Calculated properties

Crystal  Symmetry  Case  Theory  Remark  Result
AlGa₄As₃Sb₂  Cm  Alᵢ⁰, 30-atom cell, from the pure elements  PBEsol  doubtful  E_f 2.28 eV
C54 TiGe2  Fddd  -  PBEsol  -  formation energy -0.53 eV atom⁻¹
Ag₃Pt₂  P2/m  -  r²SCAN  -  average DOS within approximately ±0.4 eV of the Fermi level 0.441 states/eV per atom
PbSnSr₈O₁₂  R3̄  -  MACE-MPA-0 (machine-learned potential)  -  Hill shear modulus 41.42 GPa; modulus of elasticity (Hill average) 106.5 GPa; maximum phonon frequency at Γ (simulation cell) 532.8 cm^-1; ν (Hill average) 0.286; polycrystalline longitudinal sound velocity 4.950 km/s; shear sound speed (polycrystalline) 2.709 km/s
Na3Cu3P2Se8  P1  -  HSE06  -  theoretical bandgap 2.08 eV
Mo₂AlTlO₈  P3̄m1  Tlᵢ⁰, 36-atom cell  AM05  -  total magnetic moment per cell 0.989 Bohr magnetons; largest atomic spin magnetic moment 0.145 Bohr magnetons
YHBrI  P3̄m1  nanosheet, 2 layers  rVV10  -  cleavage energy E_cl 0.29 J/m²
GaPd₂Y₃  P4/mmm  -  r²SCAN  -  average DOS within approximately ±0.4 eV of the Fermi level 0.557 states/eV per atom